DFT results

Cd₃In₂GeO₈ (Cm) | PBE | hole mass (harmonic mean over directions) 3.709 m_e
CaCu5-type YCo₅ | PBE | density of states within about 0.2 eV of the Fermi level 1.516 states/eV per atom | spin polarisation near the Fermi level -77.24 % | largest spin moment on one atom 1.526 μB [experimental value: ordered moment = 1.77 μB (CaCu5 type, for Co, 2c site, neutron diffraction)]